Calculated properties

ordered Sr0.5Ca0.5SnO3 (Pmn21), 119Sn Mössbauer spectrum | r²SCAN | Sn Mössbauer isomer shift with respect to CaSnO3 or SnO2: 0.07 mm/s | Mössbauer quadrupole splitting of tin: -0.12 mm/s | main component Vzz of the EFG tensor at Sn: 1.26 ×10²¹ V/m² | η of the EFG at Sn: 0.84
IrSnP (P21/c), 119Sn Mössbauer spectrum | r²SCAN | Sn Mössbauer isomer shift with respect to CaSnO3 or SnO2: 2.15 mm/s | Mössbauer quadrupole splitting of tin: -1.29 mm/s | main component Vzz of the EFG tensor at Sn: 15.4 ×10²¹ V/m² | η of the EFG at Sn: 0.25
Ca4SnS5 (I4), 119Sn Mössbauer spectrum | r²SCAN | Sn Mössbauer isomer shift with respect to CaSnO3 or SnO2: 3.98 mm/s | Mössbauer quadrupole splitting of tin: 0.81 mm/s | main component Vzz of the EFG tensor at Sn: -9.76 ×10²¹ V/m² | η of the EFG at Sn: 0.00
Sc2TiSnC (P4/mmm), 119Sn Mössbauer spectrum | r²SCAN | Sn Mössbauer isomer shift with respect to CaSnO3 or SnO2: 1.62 mm/s | Mössbauer quadrupole splitting of tin: 0.34 mm/s | main component Vzz of the EFG tensor at Sn: -4.16 ×10²¹ V/m² | η of the EFG at Sn: 0.00
RaSn2Cl6 (C2/m), 119Sn Mössbauer spectrum | r2SCAN+rVV10 | Sn Mössbauer isomer shift with respect to CaSnO3 or SnO2: 3.74 mm/s | Mössbauer quadrupole splitting of tin: 1.21 mm/s | main component Vzz of the EFG tensor at Sn: -14.6 ×10²¹ V/m² | η of the EFG at Sn: 0.02
Mg9In2Sn (P4/mmm), 119Sn Mössbauer spectrum | r²SCAN | Sn Mössbauer isomer shift with respect to CaSnO3 or SnO2: 2.07 mm/s
FeSnSbO6 (P-31c), 119Sn Mössbauer spectrum | r²SCAN | Sn Mössbauer isomer shift with respect to CaSnO3 or SnO2: 0.17 mm/s | Mössbauer quadrupole splitting of tin: -0.55 mm/s | main component Vzz of the EFG tensor at Sn: 6.64 ×10²¹ V/m² | η of the EFG at Sn: 0.00
Y6Sn2BiTe3 (C2/m), 119Sn Mössbauer spectrum | r2SCAN+rVV10 | Sn Mössbauer isomer shift with respect to CaSnO3 or SnO2: 1.85 mm/s | Mössbauer quadrupole splitting of tin: -0.10 mm/s | main component Vzz of the EFG tensor at Sn: 1.26 ×10²¹ V/m² | η of the EFG at Sn: 0.02
Mg3Ni2Sn (Fd-3m), 119Sn Mössbauer spectrum | r²SCAN | Sn Mössbauer isomer shift with respect to CaSnO3 or SnO2: 1.59 mm/s | Mössbauer quadrupole splitting of tin: 1.18 mm/s | main component Vzz of the EFG tensor at Sn: -14.3 ×10²¹ V/m² | η of the EFG at Sn: 0.00
Na3SnSiO4(BO3) (P21/m), 119Sn Mössbauer spectrum | r²SCAN | Sn Mössbauer isomer shift with respect to CaSnO3 or SnO2: 0.04 mm/s | Mössbauer quadrupole splitting of tin: 0.29 mm/s | main component Vzz of the EFG tensor at Sn: -3.46 ×10²¹ V/m² | η of the EFG at Sn: 0.10
Sr2SnGe (P21/m), 119Sn Mössbauer spectrum | r²SCAN | Sn Mössbauer isomer shift with respect to CaSnO3 or SnO2: 1.96 mm/s | Mössbauer quadrupole splitting of tin: 1.88 mm/s | main component Vzz of the EFG tensor at Sn: -21.2 ×10²¹ V/m² | η of the EFG at Sn: 0.66
BaPt2Sn (Pnma), 119Sn Mössbauer spectrum | r²SCAN | Sn Mössbauer isomer shift with respect to CaSnO3 or SnO2: 1.71 mm/s | Mössbauer quadrupole splitting of tin: 0.89 mm/s | main component Vzz of the EFG tensor at Sn: -9.61 ×10²¹ V/m² | η of the EFG at Sn: 0.85